compound	case	theory	remark	dissolution energy (referenced to the free gas, negative if favorable) [eV]
B- and P-doped silica glass with B:P:Si = 3:2:14 (simulated as Si28B6P4O75)	one NO molecule, at the minimum-energy site of one simulation cell, centre 3 Å from the closest atom of the guest-free glass, closest contact O···O = 2.86 Å	r2SCAN on r2SCAN+rVV10 geometries	not checked against measurements; the glass is a bond-switching model; the search can miss sites where the gas takes an electron or reacts	-0.15